Computed values

r²SCAN gives Pb3(SeO3)2Cl2 (#15) a conduction-band effective mass of 0.48 m0.
r²SCAN gives La2Cu4ZnSi3 (P-4m2) an optical absorption per unit volume of a small spherical particle in water between 400 and 700 nm of 18 μm²/μm³ and an optical absorption per unit volume of a small spherical particle in water between 700 and 1350 nm of 7.6 μm²/μm³.
r²SCAN gives Sr3Ca2(PO4)3F (P1) a K_0 of 84 GPa.
r²SCAN predicts that Ba6Gd2W3O18 (#166) has an E above hull of 0.0 meV/atom, a cohesive energy of 6.38 eV/atom, a calculated density of 7.52 g/cc and a SOC-corrected formation energy of -3.091 eV/atom.